First-principles data

optB86b-vdW run on cubic SiP2 (001), 11.4-Å-thick slab (remark: doubtful: it includes the strain energy of another functional's geometry) finished: surface energy per unit area = 0.80 J m-2
EAM (force field) run on Mo3Al (010) (Immm), 8.8-Å-thick slab finished: surface energy per unit area = 1.67 J m-2
GGA-PBEsol run on orthorhombic PbCl2 (010), 9.0-Å-thick slab finished: surface energy per unit area = 0.14 J m-2
DFT-LDA run on rock salt TiC (110) (Fm-3m), 15.3-Å-thick slab (remark: doubtful: it includes the strain energy of another functional's geometry) finished: surface energy per unit area = 4.11 J m-2; vs measured: TiC (Fm-3m): mean surface energy = 1.19 J/m² (polycrystal)
rigid-ion Morse (force field) run on GeSiO4 (Pmn21), (010) surface, 8.7 Å film finished: surface energy per unit area = 2.14 J m-2
GGA-PBEsol run on BaCu2As2 (101) (I4/mmm), 11.8-Å-thick slab finished: surface energy per unit area = 0.70 J m-2
PET-OMAD-S+D3(BJ) (machine-learned potential) run on ordered In0.2Al0.8P (11-20) (R3m), 7.8-Å-thick slab finished: surface energy per unit area = 1.18 J m-2
r²SCAN run on CuAlTe2 (11-20) (R-3m), 7.9-Å-thick slab (remark: doubtful: it includes the strain energy of another functional's geometry) finished: surface energy per unit area = 0.06 J m-2
EAM (force field) run on NiAgCu2 (010) (P21/m), 5.3-Å-thick slab finished: surface energy per unit area = 1.42 J m-2
GGA-PBEsol run on TaW2 (001) (Fmmm), 20.2-Å-thick slab finished: surface energy per unit area = 3.50 J m-2
LDA (VWN) run on LiPd (11-20) (P-6m2), 5.5-Å-thick slab (remark: doubtful: it includes the strain energy of another functional's geometry) finished: surface energy per unit area = 1.55 J m-2
rigid-ion Morse (force field) run on ordered Mg0.25Zn0.75O (11-20) (P3m1), 8.1-Å-thick slab finished: surface energy per unit area = 1.27 J m-2
PBE+D3(BJ) run on MgO (001) (Fm-3m), 8.4-Å-thick slab finished: surface energy per unit area = 1.37 J m-2; vs measured: surface energy = 1.2 J/m² ((001) face, extrapolated to 0 K, cleavage or contact angle)
r²SCAN run on IrPt (010) (Pmmn), 7.7-Å-thick slab (remark: doubtful: it includes the strain energy of another functional's geometry) finished: surface energy per unit area = 2.55 J m-2
PET-MAD-S 1.6 (machine-learned potential) run on ordered Zr0.5Ti0.5Si (100) (P21/m), 15.4-Å-thick slab finished: surface energy per unit area = 1.89 J m-2
GGA-PBEsol run on Sc2OSSe (11-20) (P63mc), 5.3-Å-thick slab finished: surface energy per unit area = 0.90 J m-2
EAM (force field) run on Au3Ag (010) (C2/m), 5.7-Å-thick slab finished: surface energy per unit area = 1.12 J m-2
revPBE run on beta-MoSi2 (0001), 8.8-Å-thick slab (remark: doubtful: it includes the strain energy of another functional's geometry) finished: surface energy per unit area = 1.90 J m-2
GGA-PBE run on Sr2CuO4 (001) (I4/mmm), 18.1-Å-thick slab (remark: doubtful: it includes the strain energy of another functional's geometry) finished: surface energy per unit area = 0.45 J m-2
SevenNet-l3i5 (machine-learned potential) run on Na4IrO4 (001) (I4/m), 4.7-Å-thick slab finished: surface energy per unit area = 0.45 J m-2
r²SCAN run on PtNiZn2 (110) (Pmmm), 4.3-Å-thick slab (remark: doubtful: it includes the strain energy of another functional's geometry) finished: surface energy per unit area = 1.46 J m-2
PET-OMat-S (machine-learned potential) run on CuPt-ordered Ga0.5Al0.5As (11-20) (R3m), 6.1-Å-thick slab finished: surface energy per unit area = 0.67 J m-2
GGA-PBEsol run on α-Hf (11-20), 9.6-Å-thick slab (remark: doubtful: it includes the strain energy of another functional's geometry) finished: surface energy per unit area = 2.03 J m-2
WC run on gamma-TiAl (P4/mmm), (110) surface, 12.0 Å film (remark: doubtful: it includes the strain energy of another functional's geometry) finished: surface energy per unit area = 1.79 J m-2
MACE-MPA-0 (machine-learned potential) run on zinc-blende GaP (F-43m), (110) surface, 11.5 Å film finished: surface energy per unit area = 0.74 J m-2; vs measured: surface energy = 1.9 J/m² (zinc-blende, (110) face)
MACE-MPA-0 (machine-learned potential) run on PtNi2 (010) (P21/m), 6.7-Å-thick slab finished: surface energy per unit area = 2.18 J m-2
GGA-PBE run on GaAl2As3 (100) (I-4m2), 6.0-Å-thick slab (remark: doubtful: it includes the strain energy of another functional's geometry) finished: surface energy per unit area = 0.70 J m-2
CHGNet 0.3.0 (machine-learned potential) run on Li4NH (I41/a), (001) surface, 4.9 Å film finished: surface energy per unit area = 0.48 J m-2
GGA-PBEsol run on TaNbAsP (010) (Imm2), 5.1-Å-thick slab (remark: doubtful: it includes the strain energy of another functional's geometry) finished: surface energy per unit area = 2.81 J m-2
PET-MAD-S 1.6 (machine-learned potential) run on beta-PdCu (110), 14.7-Å-thick slab finished: surface energy per unit area = 1.65 J m-2
SevenNet-0 (machine-learned potential) run on Nb2HfO6 (001) (P42/mnm), 4.5-Å-thick slab finished: surface energy per unit area = 1.36 J m-2
r²SCAN run on PtNiSi2 (010) (Pmc21), 22.9-Å-thick slab finished: surface energy per unit area = 2.19 J m-2